First-principles data

When Cu3Mn4Te8V (P-42m) is calculated with r2SCAN+rVV10, the volumetric mass density is 5.83 g/cm3, the decomposition energy (negative if stable) is 43 meV per atom and the cohesive energy per atom is 3.58 eV atom⁻¹. When ScBi3As4 (P3m1) is calculated with r2SCAN+rVV10, the average volume per atom is 25.9 Å^3/atom.